[r2SCAN+rVV10 with HSE06 band edges] Tl(0001)/corundum-type Ga2O3(0001): Ec − EF at the interface = 1.17 eV
[r2SCAN+rVV10] K(100) [Im-3m]/PmPo(100) [Fm-3m] interface: work of separation = 0.36 J/m^2, shortest interfacial contact distance = 3.40 angstrom, work function difference (K minus PmPo) = -1.06 eV
[r2SCAN+rVV10 with HSE06 band edges] Ar(100) [Fm-3m] covered by BaGeO3(001) [P2_12_12_1]: valence band offset of BaGeO3 with respect to Ar = 4.40 eV, conduction band offset of BaGeO3 with respect to Ar = -0.50 eV
[r2SCAN+rVV10] GaN(10-10) [P6_3mc] covered by ZnGeN2(100) [Pna2_1] (remark: this method missed its lab check): conduction band offset of ZnGeN2 with respect to GaN = -0.04 eV
[r2SCAN+rVV10 with HSE06 band edges] HfZrO4(001) [P-1] [baddeleyite (001)] covered by ZrO2(001) [P4_2/nmc]: valence band offset of ZrO2 with respect to HfZrO4 = -0.59 eV, conduction band offset of ZrO2 with respect to HfZrO4 = -0.27 eV
[r2SCAN+rVV10] V3Ge(100) [Pm-3n]/V(100) [Im-3m] interface: work of separation = 4.59 J/m^2, shortest interfacial contact distance = 2.22 angstrom, work function difference (V3Ge minus V) = -0.15 eV
[r²SCAN] VB contact on O-terminated diamond(001): interfacial energy = -2.43 J/m^2
[r2SCAN+rVV10] Mg(0001)/ThO2(111) (remark: this method failed a lab check: a work of adhesion's change between two substrates): work of separation = 0.63 J/m^2, effective work of adhesion min(W_sep, 2γ_metal) = 0.63 J/m^2, contact angle (CA) = 93 °